BeCd3Se2Te2 (P3m1) by SevenNet-0 (machine-learned potential) (remark: without LO-TO splitting) -> top zone-centre optical mode 458 cm-1
Co (Fm-3m) by RPBE -> magnetic moment 1.6 μB per atom [measured: saturation moment per atom = 1.74 μB (fcc, saturation magnetization)]